DFT results

SbNO [P-4] | sX-LDA | calculated direct gap Eg,dir: 1.982 eV
Ti3TaC2 [R-3m] | N12 | enthalpy of formation: -0.66 eV/atom
ordered Cd2Ta0.5Nb0.5N3 [C2] | DFT-PBEsol (remark: doubtful) | average ε∞: 8.765 | polarization-averaged long-wavelength refractive index: 2.961
Ga3AlBN5 [R3m] | DFT-PBEsol | mh* (harmonic average over directions): 0.562 m_0
ordered HgS0.8Te0.2 [R3m] | Stillinger-Weber (force field) | bulk elastic modulus: 62 GPa
Bi3AlTe6 [R3m] | DFT (LDA) (remark: doubtful: it includes the strain energy of another functional's geometry) | enthalpy of formation: -0.21 eV/atom
K2CdSnS4 [I-42m], +1.5% equibiaxial strain in (110) | DFT-r2SCAN | mean atomic volume: 26.2 Å³/atom
LaCu2Ni3 [P6/mmm] | DFT-r2SCAN (remark: without LO-TO splitting) | highest Γ-point phonon frequency: 291 cm⁻¹
ordered Cs0.5Na2.5H2F [Cmmm] | DFT (LDA) (remark: doubtful: the cell and its end members may not have kept one structure) | ΔH_mix relative to Cs3H2F (I4/mmm) and Na3H2F (I4/mmm): 124.0 meV atom⁻¹
barium aluminum tantalate [P4/mmm] | SevenNet-0 (machine-learned potential) | enthalpy of formation: -2.99 eV/atom
Ta2Pt [I4/mcm] | DFT-r2SCAN | mean atomic volume: 17.6 Å³/atom
CaPt3Si [I4mm] | DFT (LDA) | mean density of states in a window of roughly ±0.2 eV centred on EF: 0.272 states/eV per atom
Li2HgGeTe4 [I-42m] | DFT-HSE06 | mean atomic volume: 31.0 Å³/atom
MgSn4Se5 [R-3m], -1% equibiaxial strain in (0001) | PET-OMat-S (machine-learned potential) | mean atomic volume: 26.3 Å³/atom
Sr2AgAl [P4/mmm] | SG4 | enthalpy of formation: -0.11 eV/atom
CdRh2In [Fm-3m] | MACE-MPA-0 (machine-learned potential) | mean atomic volume: 16.9 Å³/atom
SrCa5P3At3 [Cm] | DFT-PBEsol | enthalpy of formation: -1.41 eV/atom
Cs2MoO2S2 [C2/c], -1.2% equibiaxial strain in (001) | MACE-MPA-0 (machine-learned potential) | mean atomic volume: 30.2 Å³/atom
BaGa2SiN4 [I-42m] | mBJ | calculated direct gap Eg,dir: 1.540 eV
Cu2GaBTe4 [I-4], [100] axis strained uniaxially by +1% | DFT-r2SCAN | strain energy: 0.494 meV atom⁻¹ | σ (uniaxial, tension positive): 0.647 GPa
Cs3NaAuI2Cl [Pm] | DFT-PBEsol (remark: doubtful) | mh* (harmonic average over directions): 1.386 m_0
ordered W0.5Mo0.5Pt [P4/mmm] | DFT-r2SCAN | density: 18.28 g/cm^3 | mean nearest-neighbour (NN) spacing: 2.713 Å | lattice parameter a: 3.837 Å | unit-cell edge length c: 4.133 Å | closest interatomic contact involving tungsten: 2.713 Å
Al4ZrSiO10 [Amm2] | DFT-r2SCAN | mean atomic volume: 10.2 Å³/atom
ScPd2Mg2 [P-3m1] | DFT-r2SCAN | ρλ product along [001]: 11.35 10⁻¹⁶ Ω m²
CdZn2Se2Te [Cmc21] | DFT (LDA) | calculated direct gap Eg,dir: 0.761 eV
Ru3Al2Si [P4/mmm] | BEEF-vdW | mean atomic volume: 13.2 Å³/atom
Sc2HfN2 [R-3m] | HSE06+D3(BJ) (remark: without LO-TO splitting) | highest Γ-point phonon frequency: 543 cm⁻¹
Cs2PbSeSO8 [R3m] | DFT-r2SCAN | density: 5.224 g/cm^3 | mean nearest-neighbour (NN) spacing: 1.851 Å | lattice parameter a: 5.808 Å | Se–neighbour distance averaged over the 4 closest atoms: 1.650 Å | S–neighbour distance averaged over the 4 closest atoms: 1.489 Å
Ga2AlP2As [I-4m2], P = 1 GPa | DFT-HSE06 | calculated energy band gap: 2.12 eV
MgY3O [Pm-3m] | MACE-MPA-0 (machine-learned potential) | mean atomic volume: 22.8 Å³/atom
AuNi2Zn [I-4m2], on the lattice of AuCu2Zn | DFT-r2SCAN (remark: without LO-TO splitting) | highest Γ-point phonon frequency: 190 cm⁻¹
As2SiO5 [Cmc21] | DD-RSH-CAM | calculated direct gap Eg,dir: 6.277 eV